Computed values

cleavage of the Si-O bond in Si(CH2OH)(OH)2-OSiH3 by aqueous HF2⁻, a cluster model for low-k dielectrics and silane monolayers (with 3 extra explicit water molecules and 1 M etchant, via an associative route) was studied in ωB97M-V/C-PCM//B3LYP-D4 (remark: this method missed its lab check; the change with temperature is unreliable), where its common logarithm of the transition-state theory (TST) rate per bond per second in 1 molar etchant at 80 °C equals 5.3.
Within PBE0-D3(BJ)/SMD//B3LYP-D4, the aqueous cleavage of the Si-C bond of Si(CH3)(OH)2-CH3 (a cluster model of a low-k organosilicate) by HF2⁻ (3 further explicit waters, etchant at 1 mol/L, associative path) (remark: this method missed its lab check; the change with temperature is unreliable) is found to have a common logarithm of the transition-state theory (TST) rate per bond per second in 1 molar etchant at 80 °C of -12.0.
the aqueous cleavage of the Si-Ge bond of SiH-Ge at a corner of a ten-atom cage cut from silicon and capped with H, as on a (111) face, with Si elsewhere (a cluster model of SiGe) by F⁻ (with 3 extra explicit water molecules and 1 M etchant, via an associative route) was studied in ωB97M-V/C-PCM//B3LYP-D4 (remark: this method missed its lab check; the change with temperature is unreliable; ωB97M-V's barriers for Ge and SiGe are far above those from measured etch rates), where its common logarithm of the transition-state theory (TST) rate per bond per second in 1 molar etchant at 80 °C equals -1.6.
the aqueous cleavage of the Mo-O bond of MoO2(OH)-OMoO2OH (a cluster model of MoO3) by F⁻ (2 further explicit waters, etchant at 1 mol/L, a path on which the metal first binds the new group) was studied in PBE0-D3(BJ)/SMD//B3LYP-D4 (remark: this method missed its lab check; the change with temperature is unreliable; the metal has fewer neighbors than in many solids, so may react far more easily than its film; the metal may hold too few waters; ωB97M-V's barriers on metals are below measured ones; forms with a further bridge, which can be much lower, were left out), where its common logarithm of the transition-state theory (TST) rate per bond per second in 1 molar etchant at 80 °C equals 8.6.
Within r²SCAN-D4/SMD//B3LYP-D4, aqueous H2O2/HCl oxidation of the Si-H bond, with Si(SiH3)F2-H as a cluster model of silicon (multi-step oxidation pathway, 3 extra explicit waters, 1 mol L⁻¹ pre-associated etchant) (remark: this method missed its lab check; the change with temperature is unreliable) is found to have a lg(k/s⁻¹) per bond from Eyring theory at 80 °C and c(preassociated etchant) = 1 mol/L of 3.0.
Within r²SCAN-D4/SMD//B3LYP-D4, the reaction of aqueous HF with SiH(SiH3)2-H (a cluster model of silicon) that breaks the Si-H bond (with 2 extra explicit water molecules and 1 M etchant, via an associative route) (remark: this method missed its lab check; the change with temperature is unreliable) is found to have a common logarithm of the transition-state theory (TST) rate per bond per second in 1 molar etchant at 80 °C of -4.9.
the breaking of the Sn-O bond in a cluster model of SnO, Sn(OH)-OSnOH, by aqueous H2O2 along a pathway that preserves the latter's O-O bond (3 additional explicit water molecules, 1 M etchant, pathway in which the metal first binds the incoming group) was studied in LC-ωPBE-D3(BJ)/SMD//B3LYP-D4 (remark: this method missed its lab check; the change with temperature is unreliable; the metal has fewer neighbors than in many solids, so may react far more easily than its film; the metal may hold too few waters; ωB97M-V's barriers on metals are below measured ones; forms with a further bridge, which can be much lower, were left out), where its common logarithm of the transition-state theory (TST) rate per bond per second in 1 molar etchant at 80 °C equals 7.1.
HF-induced Si–Si bond scission in the silicon model cluster Si(SiH3)(OH)2–SiH3 in the aqueous phase (with 2 extra explicit water molecules and 1 M etchant, via an associative route) was studied in DLPNO-CCSD(T)/CBS//B3LYP-D4 plus ωB97M-V/SMD solvation (remark: this method missed its lab check; the change with temperature is unreliable), where its common logarithm of the transition-state theory (TST) rate per bond per second in 1 molar etchant at 80 °C equals -2.3.
Within PBE0-D3(BJ)/SMD//B3LYP-D4, H3PO4-mediated Ge–O bond scission in the GeO2 model cluster Ge(OH)3-OGe(OH)3 in water (with 6 extra explicit water molecules and 1 M etchant, via an associative route) (remark: this method missed its lab check; the change with temperature is unreliable; B3LYP-D4 and ωB97M-V disagree, so the saddle may be misplaced) is found to have a common logarithm of the transition-state theory (TST) rate per bond per second in 1 molar etchant at 80 °C of 5.2 and a common logarithm of the transition-state theory (TST) rate per bond per second in 1 molar etchant at 160 °C of 4.2.
acid hydrolysis of the Si–O bond in the SiO2 cluster model Si(OH)F2-OSiH3 by aqueous H3O⁺ (with 2 extra explicit water molecules and 1 M etchant, via an associative route) was studied in LC-ωPBE-D3(BJ)/SMD//B3LYP-D4 (remark: this method missed its lab check; the change with temperature is unreliable; probably too high, as the hydronium must stay beside the bond), where its common logarithm of the transition-state theory (TST) rate per bond per second in 1 molar etchant at 80 °C equals 0.2 and its common logarithm of the transition-state theory (TST) rate per bond per second in 1 molar etchant at 160 °C equals 0.8.
aqueous Si-Br hydrolysis on post-halogen-etch Si (Si(SiH3)3-Br cluster) with H3O⁺ as the acid (with 6 extra explicit water molecules and 1 M etchant, via an associative route) was studied in ωB97M-V/C-PCM//B3LYP-D4 (remark: this method missed its lab check; the change with temperature is unreliable; probably too high, as the hydronium must stay beside the bond), where its common logarithm of the transition-state theory (TST) rate per bond per second in 1 molar etchant at 80 °C equals 3.6 and its common logarithm of the transition-state theory (TST) rate per bond per second in 1 molar etchant at 160 °C equals 3.4.
Within LC-ωPBE-D3(BJ)/SMD//B3LYP-D4, the aqueous cleavage of the Si-O bond of Si(CH3)2-O in the ring Si(CH3)2O(SiH2O) (a cluster model of a low-k organosilicate) by HF (3 further explicit waters, etchant at 1 mol/L, associative path) (remark: this method missed its lab check; the change with temperature is unreliable; a structure keeps a stray imaginary mode) is found to have a common logarithm of the transition-state theory (TST) rate per bond per second in 1 molar etchant at 80 °C of 5.7.